Formula  System  Theory  Remark  Shortest axis of the pseudocubic unit cell [Å]  Median of the three pseudocubic lattice parameters [Å]  Maximum pseudocubic lattice parameter [Å]
non-polar orthorhombic (Pbcn) HfO2 with N on 9.38% of the anion sites and compensating vacancies on 4.69% of the O sites  stress-free, Hf32O55N6 cell  r2SCAN+rVV10  not checked against measurements  4.991  5.216  5.633